ZrHfO<sub>4</sub> (space group Pc, No. 7), nearest-neighbor Sr<sub>Hf</sub>–Sr<sub>Hf</sub> pair, polar orthorhombic phase, Hf and Zr in alternate (001) planes, charge -1, spin 1/2, about C1 symmetry, nucleus: Sr with 8 O at 2.22 to 2.70 Å, part of the defect, 2.28 Å from the atom with the most spin by PBEsol on HSE06 geometries (remark: this charge is never the stable one; the isotropic part lacks core polarization) -> a<sub>iso</sub>(⁸⁷Sr) -15.2 MHz, b(⁸⁷Sr) (hyperfine convention A∥ = a + 2b) -8.51 MHz
tetragonal SrTiO3 (space group I4/mcm), Ag on Ti's site, charge -1, spin 1, about C1 symmetry, nucleus: Sr with 12 O at 2.60 to 2.98 Å, 3.37 Å from the atom with the most spin, mean of 4 alike by HSE06 (remark: some of the distortion may be the host's own; the isotropic part lacks core polarization) -> a<sub>iso</sub>(⁸⁷Sr) 0.58 MHz, b(⁸⁷Sr) (hyperfine convention A∥ = a + 2b) -0.02 MHz